Calculated properties

PET-OMAD-S (machine-learned potential) gives LaNi$_2$Al$_3$ in P6/mmm, No. 191 a G$_{Hill}$ of 55.36 GPa, an E$_{VRH}$ of 140.0 GPa, a C$_{11}$ of 158.4 GPa, a C$_{12}$ of 50.34 GPa, a C$_{13}$ of 74.68 GPa and a C$_{33}$ of 183.4 GPa.
PBEsol predicts that Ta$_2$W$_4$Nb in R$\bar{3}$m, No. 166 has a G$_{Hill}$ of 103.0 GPa, an E$_{VRH}$ of 273.8 GPa, a C$_{11}$ of 399.0 GPa, a C$_{12}$ of 197.8 GPa, a C$_{13}$ of 207.3 GPa and a C$_{33}$ of 384.4 GPa.
Stillinger-Weber (force field) predicts that Cd$_2$HgZnSe$_2$S$_2$ in Pmm2, No. 25 has a G$_{Hill}$ of 31.85 GPa, an E$_{VRH}$ of 81.87 GPa, a highest Γ-point phonon frequency of the simulation cell of 421.4 cm^-1, an energy relative to the composition-weighted average of Cd$_2$HgZnSe$_4$ and Cd$_2$HgZnS$_4$ in their Pmm2 forms of 6.398 meV/atom, a ν$_{VRH}$ of 0.285 and an isotropic aggregate V$_P$ of 4.233 km s⁻¹.
MACE-MPA-0 (machine-learned potential) gives BaSr$_2$Mg in P4/mmm, No. 123 a G$_{Hill}$ of 9.28 GPa, an E$_{VRH}$ of 22.93 GPa, a C$_{11}$ of 26.00 GPa, a C$_{12}$ of 7.99 GPa, a C$_{13}$ of 10.66 GPa and a C$_{33}$ of 19.75 GPa.